Calculated properties

[HSE06] HgGa2SiP4 [Pmn21]: formation energy = -0.32 eV atom⁻¹
[r2SCAN+D4] mercuric telluride (HgTe) [P3221, #154]: mass per unit volume = 8.66 g/cm^3; vs experiment: HgTe (coloradoite, F-43m): density 8.07 g/cm³ (natural mineral, specific gravity)
[r2SCAN] BePO2N [Cc], (110) surface (remark: may be polar): surface energy σ = 1.74 J/m²
[r2SCAN] YSb3Se6 [P21/m]: net magnetic moment μ = 0.00 μB per atom